Computed values

crystal & case & theory & remark & result \\
\hline
gaseous B(iPr)Cl2 & name: dichloro(isopropyl)borane & B2GP-PLYP-D3(BJ)//ωB97X-D3(BJ) & - & vertical ionization energy 10.77 eV; adiabatic ionization energy 9.85 eV \\
gaseous Zr(CH2Ph)Cl3 & name: (benzyl)trichlorozirconium & ωB97M-V//ωB97X-D3(BJ) & not checked against measurements & vertical ionization energy 8.57 eV; adiabatic ionization energy (the cation is rearranged) 7.56 eV; vertical electron affinity 0.77 eV; adiabatic electron affinity (the anion is rearranged) 1.35 eV; anion vertical detachment energy (the anion is rearranged) 1.77 eV \\
gaseous IrOCl3 & name: trichlorooxoiridium & ωB97M-V//ωB97X-D3(BJ) & not checked against measurements & vertical ionization energy 10.24 eV; adiabatic ionization energy 10.12 eV; vertical electron affinity 3.05 eV \\
gaseous Hf(SH)2 & name: bis(sulfanyl)hafnium & ωB97M-V//ωB97X-D3(BJ) & not checked against measurements & vertical ionization energy 7.64 eV; adiabatic ionization energy 7.22 eV; vertical electron affinity 1.02 eV; adiabatic electron affinity 1.13 eV; anion vertical detachment energy 1.20 eV \\
gaseous VBr3 & name: vanadium tribromide & PBE0-D3(BJ)//ωB97X-D3(BJ) & not checked against measurements & vertical ionization energy 9.12 eV; adiabatic ionization energy 8.93 eV; vertical electron affinity 2.69 eV; adiabatic electron affinity 3.10 eV; anion vertical detachment energy 3.54 eV \\
gaseous BHBr & name: bromohydridoboron & B2GP-PLYP-D3(BJ)//ωB97X-D3(BJ) & not checked against measurements & vertical ionization energy 8.53 eV; vertical electron affinity 0.20 eV; adiabatic electron affinity 0.76 eV; anion vertical detachment energy 1.44 eV \\
gaseous In(OH) & name: hydroxoindium & r2SCAN-D4//ωB97X-D3(BJ) & not checked against measurements & vertical ionization energy 9.00 eV; adiabatic ionization energy 8.95 eV \\
gaseous Se(OMe)2 & name: dimethoxoselenium & PBE0-D3(BJ)//ωB97X-D3(BJ) & not checked against measurements & vertical ionization energy 8.58 eV; adiabatic ionization energy 8.13 eV; adiabatic electron affinity 0.87 eV; anion vertical detachment energy 2.61 eV \\
gaseous Sn(NH2)2 & name: diamidotin & ωB97M-V//ωB97X-D3(BJ) & not checked against measurements & vertical ionization energy 8.96 eV; adiabatic ionization energy 8.49 eV; adiabatic electron affinity 0.07 eV; anion vertical detachment energy 0.55 eV \\
gaseous ReO3H & name: hydridotrioxorhenium & B2GP-PLYP-D3(BJ)//ωB97X-D3(BJ) & not checked against measurements; spin-contaminated & vertical ionization energy 12.84 eV \\
gaseous H2CN & name: methaniminyl radical & CCSD(T)//ωB97X-D3(BJ) & not checked against measurements & vertical ionization energy 10.55 eV; adiabatic ionization energy (the cation is rearranged) 7.37 eV; vertical electron affinity 0.32 eV; anion vertical detachment energy 0.53 eV \\
gaseous MoO2 & name: molybdenum dioxide & CCSD(T)//ωB97X-D3(BJ) & not checked against measurements & vertical ionization energy 8.55 eV; vertical electron affinity 1.73 eV; adiabatic electron affinity 2.07 eV; anion vertical detachment energy 2.27 eV \\
gaseous SiH2(NMe3) & name: dihydrido(trimethylamine)silicon & r2SCAN-D4//ωB97X-D3(BJ) & not checked against measurements & vertical ionization energy 7.01 eV; adiabatic ionization energy 6.40 eV \\
gaseous SiH(OEt)3 & name: triethoxysilane & B2GP-PLYP-D3(BJ)//ωB97X-D3(BJ) & not checked against measurements & vertical ionization energy 10.20 eV; adiabatic ionization energy 9.54 eV \\
gaseous InMe(SiH3) & name: methyl(silyl)indium & CCSD(T)//ωB97X-D3(BJ) & not checked against measurements & vertical ionization energy 6.80 eV; adiabatic ionization energy 5.91 eV; vertical electron affinity 1.10 eV; adiabatic electron affinity 1.69 eV; anion vertical detachment energy 2.04 eV \\
gaseous NF2 & name: nitrogen difluoride & B2GP-PLYP-D3(BJ)//ωB97X-D3(BJ) & not checked against measurements & vertical ionization energy 12.14 eV; adiabatic ionization energy 11.69 eV; vertical electron affinity 0.39 eV; adiabatic electron affinity 1.04 eV; anion vertical detachment energy 1.56 eV \\